Calculated properties

| Crystal | Space group | Case | Theory | Result |
|---|---|---|---|---|
| monoclinic Co2Ni3 | No. 12 | - | MACE-MPA-0 (machine-learned potential) | atomic volume 11.0 A^3/atom |
| orthorhombic FeNiTi4(0 1 0) surface | No. 65 | 14.3 Å thick film | PBEsol | work function Φ 3.87 eV |
| cubic AlY | No. 221 | - | HSE06 | DOS within ~0.2 eV of EF 0.275 states/eV per atom; average Fermi velocity 7.406 10⁵ m/s |
| monoclinic BFKO4P | No. 9 | neutral fluorine monovacancy, 48-atom supercell, referenced to the pure elements | r2SCAN | formation energy 6.55 eV |